Simulation summary

r2SCAN predicts that Cs6Cu3MnTa2Se4S8 (space group Fddd, #70) (remark: the magnetic order is undecided) has a site magnetic moment (max.) of 2.47 μB, a μ_0M of 0.00 T and a lowest energy among non-FM spin configurations, referenced to FM of 0.0 meV per magnetic atom.
r2SCAN gives Li3Ni2 (space group R-3m) (remark: the magnetic order is undecided) a site magnetic moment (max.) of 0.38 μB, a μ_0M of 0.11 T, a modulus of the electron spin polarization P(E_F) of 10 % and a lowest energy among non-FM spin configurations, referenced to FM of 0.2 meV per magnetic atom.
r2SCAN gives HfMnBi (space group P4/nmm, #129) a site magnetic moment (max.) of 3.64 μB, a μ_0M of 0.00 T, a modulus of the electron spin polarization P(E_F) of 0.00 % and a lowest energy among non-FM spin configurations, referenced to FM of -4.2 meV per magnetic atom.
r2SCAN predicts that Fe4CoGa4 (space group I4/mmm, #139) has a site magnetic moment (max.) of 2.71 μB, a μ_0M of 1.15 T, a modulus of the electron spin polarization P(E_F) of 4 % and a lowest energy among non-FM spin configurations, referenced to FM of 88 meV per magnetic atom.
r²SCAN+rVV10 gives MnPtBi (space group F-43m) a site magnetic moment (max.) of 4.22 μB, a μ_0M of 0.77 T, a modulus of the electron spin polarization P(E_F) of 24 % and a lowest energy among non-FM spin configurations, referenced to FM of 98 meV per magnetic atom.
r2SCAN gives In31CmO48 (space group R-3, #148) (remark: the magnetic order is undecided) a site magnetic moment (max.) of 6.36 μB, a μ_0M of 0.08 T and a lowest energy among non-FM spin configurations, referenced to FM of 0.0 meV per magnetic atom.
r2SCAN predicts that NiMn3Mo2N6 (space group P-3m1, #164) has a site magnetic moment (max.) of 3.28 μB, a μ_0M of 0.00 T, a modulus of the electron spin polarization P(E_F) of 0.00 % and a lowest energy among non-FM spin configurations, referenced to FM of -130 meV per magnetic atom.
r2SCAN predicts that CoRuAl2 (space group Fm-3m, #225) has a site magnetic moment (max.) of 0.61 μB, a μ_0M of 0.00 T, a modulus of the electron spin polarization P(E_F) of 0.00 % and a lowest energy among non-FM spin configurations, referenced to FM of -8 meV per magnetic atom.
r2SCAN predicts that NaTcO3 (space group P21/m, #11) has a site magnetic moment (max.) of 0.31 μB, a μ_0M of 0.00 T, a modulus of the electron spin polarization P(E_F) of 0.00 % and a lowest energy among non-FM spin configurations, referenced to FM of -166 meV per magnetic atom.
r2SCAN predicts that Gd8AgGa7O24 (space group P21/m, #11) (remark: the magnetic order is undecided) has a site magnetic moment (max.) of 6.87 μB, a μ_0M of 0.00 T and a lowest energy among non-FM spin configurations, referenced to FM of -2 meV per magnetic atom.
r2SCAN predicts that Ni2Ir3Pt3 (space group P4/nmm) (remark: the magnetic order is undecided) has a site magnetic moment (max.) of 1.02 μB, a μ_0M of 0.29 T, a modulus of the electron spin polarization P(E_F) of 35 % and a lowest energy among non-FM spin configurations, referenced to FM of 1 meV per magnetic atom.
r2SCAN gives ordered K0.5Na0.5LaVO4 (space group P21/m, #11) (remark: the magnetic order is undecided) a site magnetic moment (max.) of 0.68 μB, a μ_0M of 0.11 T and a lowest energy among non-FM spin configurations, referenced to FM of 1 meV per magnetic atom.
r2SCAN predicts that La2CrRuO6 (space group P21/c, #14) has a site magnetic moment (max.) of 2.33 μB, a μ_0M of 0.19 T and a lowest energy among non-FM spin configurations, referenced to FM of -27 meV per magnetic atom.
r2SCAN predicts that Gd2VO2Se2 (space group R-3m, #166) has a site magnetic moment (max.) of 6.85 μB and a lowest energy among non-FM spin configurations, referenced to FM of -32 meV per magnetic atom.
r2SCAN predicts that L21 Fe2MnSi has a site magnetic moment (max.) of 2.76 μB, a μ_0M of 0.00 T, a modulus of the electron spin polarization P(E_F) of 0.00 % and a lowest energy among non-FM spin configurations, referenced to FM of -50 meV per magnetic atom. Experiment gives it a saturation moment per atom of 0.44 μB (L2_1).
r2SCAN gives NaY11C6 (space group R-3m, #166) (remark: the magnetic order is undecided) a site magnetic moment (max.) of 0.10 μB, a μ_0M of 0.00 T and a modulus of the electron spin polarization P(E_F) of 63 %.
r2SCAN predicts that Ti2Co2GeTe (space group Pmc21) (remark: the magnetic order is undecided) has a site magnetic moment (max.) of 0.39 μB, a μ_0M of 0.00 T, a modulus of the electron spin polarization P(E_F) of 0.00 % and a lowest energy among non-FM spin configurations, referenced to FM of -1 meV per magnetic atom.
r2SCAN gives Cs2I (space group P42/mnm, #136) a site magnetic moment (max.) of 0.03 μB, a μ_0M of 0.03 T and a modulus of the electron spin polarization P(E_F) of 26 %.
r2SCAN gives CaCoN (space group P4/mmm, #123) a site magnetic moment (max.) of 1.36 μB, a μ_0M of 0.00 T and a lowest energy among non-FM spin configurations, referenced to FM of -281 meV per magnetic atom.
r²SCAN+U predicts that Fe11Ti(PO4)8 (space group P-1, #2) (remark: the magnetic order is undecided) has a site magnetic moment (max.) of 3.49 μB, a μ_0M of 0.04 T and a lowest energy among non-FM spin configurations, referenced to FM of -13 meV per magnetic atom.
r2SCAN gives MgNi8Pt19Ag6Au2 (space group P-3m1, #164) (remark: the magnetic order is undecided) a site magnetic moment (max.) of 1.15 μB, a μ_0M of 0.00 T, a modulus of the electron spin polarization P(E_F) of 0.00 % and a lowest energy among non-FM spin configurations, referenced to FM of -2 meV per magnetic atom.
r2SCAN gives GaTiV2N2 (space group P63/mmc, #194) a site magnetic moment (max.) of 0.88 μB, a μ_0M of 0.00 T, a modulus of the electron spin polarization P(E_F) of 0.00 % and a lowest energy among non-FM spin configurations, referenced to FM of -35 meV per magnetic atom.
r²SCAN+U predicts that Mg15V2O18 (space group C2/m, #12) has a site magnetic moment (max.) of 1.51 μB, a μ_0M of 0.00 T and a lowest energy among non-FM spin configurations, referenced to FM of -48 meV per magnetic atom.
r2SCAN gives Nd3Y2Ge3 (space group P63/mcm, #193) (remark: 4f moments left out; the magnetic order is undecided) a site magnetic moment (max.) of 0.12 μB, a μ_0M of 0.05 T, a modulus of the electron spin polarization P(E_F) of 19 % and a lowest energy among non-FM spin configurations, referenced to FM of 1 meV per magnetic atom.